{"formula": "gas-phase protolysis RuCp2 + CH3C(O)OH → Ru(CH3C(O)O)Cp + CpH", "xc": "ωB97X-D3(BJ)", "r(Ru–C) of the reacting bond in the first reactant [Å]": 2.17, "Mayer bond order of the reacting Ru-C bond in the first reactant": 2.44, "Hirshfeld charge of Ru in the first reactant [e]": 0.30, "d(H–O) of the reacting bond in the second reactant [Å]": 0.97, "Mayer bond order of the reacting H-O bond in the second reactant": 0.95}
{"formula": "intermediate of the gas-phase protolysis Ru(CH3)Cp(CO)2 + CH3OH → Ru(CH3O)Cp(CO)2 + CH4", "case": "singlet, in which the incoming O or N is bound to a CO's carbon", "xc": "ωB97X-D3(BJ)", "scissile Ru–C bond distance [Å]": 2.57, "MBO(Ru–C) for the bond broken during the reaction": 0.25, "scissile H–O bond distance [Å]": 2.93, "MBO(H–O) for the bond broken during the reaction": 0.00, "ruthenium–oxygen distance for the bond that the reaction forms [Å]": 2.88, "bond order (Mayer) of the Ru–O bond formed on going from reactants to products": 0.00}
{"formula": "transition state of the gas-phase reaction Ru(C2H5)Cp(CO)2 + Si(CH3)(OSiH3)3 → Ru(C2H5)(CH3)(CO)2 + Si(OSiH3)3(cyclo[CHCHCHCHCH])", "case": "singlet path; second reactant: a molecular model of a methyl; surface modeled: a low-k organosilicate", "xc": "ωB97X-D3(BJ)", "remark": "another of the model's groups binds in the highest saddle, which may lie too low", "breaking Ru–C bond length [Å]": 2.41, "MBO of the breaking Ru–C bond": 0.61, "breaking Si–C bond length [Å]": 2.27, "MBO of the breaking Si–C bond": 0.60, "r(Ru–C) for the bond being formed [Å]": 2.30, "Mayer bond order of the forming Ru-C bond": 0.46}